Calculations on C10H8Cl2AgI2N2 in P-1 with EV93 (remark: doubtful: a missing or small moment may come from starting with too little spin, or none) yield a N(E) within ~0.4 eV of EF of 0.110 states/eV per atom.
Calculations on trigonal Hf3N6TaZr2 in P3m1 with rSCAN yield a N(E) within ~0.4 eV of EF of 0.268 states/eV per atom.
Calculations on Pt2Ag5Au5 in Pmmm with r2SCAN yield a N(E) within ~0.4 eV of EF of 0.342 states/eV per atom.
Calculations on orthorhombic CuO3Sn2 in Pmmn with SCAN yield a N(E) within ~0.4 eV of EF of 0.380 states/eV per atom.
With HSE06, we obtain for trigonal As2In3N in P3m1 a N(E) within ~0.4 eV of EF of 0.073 states/eV per atom.
Calculations on HfNb3Co8Al4 in Pm-3m with PBEsol yield a N(E) within ~0.4 eV of EF of 0.578 states/eV per atom, a spin polarization ratio near the Fermi energy of 19.35 % and a maximum local spin moment of 0.912 Bohr magnetons.
Calculations on tetragonal Fe3Ta2Zr in P4/mmm (AFM stacking of FM (110) layers) with LDA yield a N(E) within ~0.4 eV of EF of 1.122 states/eV per atom and a maximum local spin moment of 0.565 Bohr magnetons.
Calculations on monoclinic Fe3MnNi8 in C2/m with LDA yield a N(E) within ~0.4 eV of EF of 1.134 states/eV per atom, a spin polarization ratio near the Fermi energy of -26.44 % and a maximum local spin moment of 2.661 Bohr magnetons.